Computed values

| Formula | Space group | System | Method | Remark | Result |
|---|---|---|---|---|---|
| CdZnTe2 | P-4m2 | -1% biaxial strain in the (001) plane | GGA-PBE | - | lattice parameter a 4.464 angstrom; lattice parameter c 6.518 angstrom; crystal density 5.535 g/cm3; average nearest-neighbor distance ⟨d_NN⟩ 2.727 angstrom; min. Cd–1NN distance 2.842 angstrom; maximum first-shell bond length around cadmium 2.842 angstrom |
| In5GaN6 | P31m | +3% uniaxial strain along [1-100], other dimensions held | DFT-LDA | - | stress along the uniaxial loading direction (positive for tension) 6.911 GPa |
| SiGe5N8 | I-4 | - | GGA-PBE | doubtful | hole eff. mass (directional harmonic avg.) 1.459 m0 |
| AgAuS | Cmcm | - | GGA-PBEsol | - | hole eff. mass (directional harmonic avg.) 0.120 m0 |